Calculated properties

With r2SCAN+rVV10, we obtain for the (100) surface of RuPS (P21/c) a VBM depth below vacuum of 5.5 eV. With HSE06+D3, we obtain for Mg2TeI2 (R3m) an enthalpy of formation of -1.1 eV/atom. Calculations on ZnCoS2 (I-42d) (temperature: 300) with Boltzmann equation in r2SCAN+rVV10 (remark: without scattering by spins) yield a r²SCAN+rVV10 κl,avg at T = 300 K of 36.4 W m⁻¹ K⁻¹, a r2SCAN BTE phonon thermal conductivity κph in the direction of poorest heat conduction at 300 K of 36.27 W m⁻¹ K⁻¹ and a κL anisotropy (max/min) at 300 K from the r²SCAN phonon BTE of 1.01. Calculations on KAl3SnP4 (P3m1) with DFT-HSE06 yield a computed energy gap of 0.4 eV.